According to rev-vdW-DF2, trigonal ordered Sb2Se0.5S0.5 (P3m1, trigonal) has an E_form of -0.13 eV atom⁻¹.

According to MACE-MPA-0 (machine-learned potential), tetragonal CaNiPCl (I-4m2, tetragonal) has an E_form of -0.73 eV atom⁻¹.

According to PET-OMat-S (machine-learned potential), hexagonal GdCuPb (P6_3/mmc, hexagonal) has an E_form of -0.36 eV atom⁻¹.

According to DFT (PBEsol), Li2CrO3 (Cc) (remark: doubtful: it includes the strain energy of another functional's geometry) has an E_form of -2.08 eV atom⁻¹.

At the PET-OMat-S+D3(BJ) (machine-learned potential) level, hexagonal ordered InSe0.5S0.5 (P-6m2, hexagonal) (P-6m2 ordering, 0% unlike pairs) shows an E_form of -0.54 eV atom⁻¹.

At the DFT (PBE) level, hexagonal CSiO4 (P6_3, hexagonal) (remark: doubtful: it includes the strain energy of another functional's geometry) shows an E_form of -1.76 eV atom⁻¹.

According to PET-MAD-S 1.6 (machine-learned potential), orthorhombic ordered W0.5Mo0.5 (Cmmm, orthorhombic) has an E_form of -0.01 eV atom⁻¹.

At the DFT (r2SCAN) level, trigonal ordered Ga0.5Al0.5N (P3m1, trigonal) shows an E_form of -1.18 eV atom⁻¹.

According to DFT (r2SCAN), monoclinic Pb3HfTi2O9 (Cm, monoclinic) has an E_form of -2.61 eV atom⁻¹.

According to PET-OMat-S (machine-learned potential), monoclinic ordered Zr0.5Ti0.5Si (P2_1/m, monoclinic) has an E_form of -0.83 eV atom⁻¹.

At the r²SCAN+D3(BJ) level, hexagonal ReSTe (P-6m2, hexagonal) shows an E_form of -0.06 eV atom⁻¹.

At the PET-OMat-S (machine-learned potential) level, monoclinic Y3Sc4InN8 (Pm, monoclinic) shows an E_form of -1.57 eV atom⁻¹.

At the SevenNet-0 (machine-learned potential) level, orthorhombic Pb2SnTiO6 (Pmm2, orthorhombic) shows an E_form of -1.88 eV atom⁻¹.

According to DFT (LDA), orthorhombic ordered Ga0.25Al0.75Sb (I2_12_12_1, orthorhombic) has an E_form of -0.13 eV atom⁻¹.

According to DFT (r2SCAN), trigonal Hf3Ta3Al6C10 (P-3m1, trigonal) (remark: doubtful: it includes the strain energy of another functional's geometry) has an E_form of -0.60 eV atom⁻¹.

In experiments on HfC (fcc, Fm-3m), the formation enthalpy is -209.7 kJ/mol. According to DFT (PBEsol), HfC (R3m) has an E_form of -0.34 eV atom⁻¹.

At the DFT (PBEsol) level, tetragonal HgLu2O4 (I4/mmm, tetragonal) shows an E_form of -1.80 eV atom⁻¹.

According to DFT (LDA), tetragonal ordered In0.5Ga0.5Te (I4/mcm, tetragonal) (remark: doubtful: it includes the strain energy of another functional's geometry) has an E_form of -0.17 eV atom⁻¹.

According to DFT (PBEsol), AlPb2TaO6 (Pmm2) has an E_form of -2.27 eV atom⁻¹.

At the DFT (r2SCAN) level, Hf3Zn (Pmm2) (remark: doubtful: it includes the strain energy of another functional's geometry) shows an E_form of 0.05 eV atom⁻¹.

According to MACE-MPA-0 (machine-learned potential), MgHg2Zn2O5 (C2/m) has an E_form of -1.15 eV atom⁻¹.

At the DFT (LDA) level, tetragonal Re3Mn3In2C2 (P4mm, tetragonal) (remark: not the ground state; doubtful: it includes the strain energy of another functional's geometry) shows an E_form of 0.27 eV atom⁻¹.

At the PET-OMat-S (machine-learned potential) level, tetragonal FeNiB2 (I-4m2, tetragonal) shows an E_form of -0.31 eV atom⁻¹.

According to DFT (PBE), tetragonal SnGe2S3 (P4/mmm, tetragonal) (remark: doubtful: it includes the strain energy of another functional's geometry) has an E_form of -0.26 eV atom⁻¹.

At the MACE-MPA-0 (machine-learned potential) level, cubic ordered Mg0.5Zn0.5Al2O4 (F-43m, cubic) shows an E_form of -2.96 eV atom⁻¹.

According to DFT (PBE), rhombohedral ordered ZnIn0.5Al1.5O4 (R-3m, rhombohedral) (remark: doubtful: it includes the strain energy of another functional's geometry) has an E_form of -2.25 eV atom⁻¹.

At the DFT (LDA) level, tetragonal TaMoN2 (P4/mmm, tetragonal) shows an E_form of -0.92 eV atom⁻¹.

According to DFT (PBE), GaAlP2 (Pmn21) has an E_form of -0.53 eV atom⁻¹.

According to DFT (LDA), CuC2N2Te2 (C2/m) has an E_form of 0.50 eV atom⁻¹.

At the PET-OMat-S (machine-learned potential) level, BiAuNiSn (P3m1) shows an E_form of -0.13 eV atom⁻¹.

At the DFT (PBE) level, trigonal HfSi5C5Sn (P3m1, trigonal) (remark: doubtful: it includes the strain energy of another functional's geometry) shows an E_form of -0.04 eV atom⁻¹.

According to PET-OMat-S (machine-learned potential), orthorhombic LaMnCo (Imma, orthorhombic) has an E_form of 0.04 eV atom⁻¹.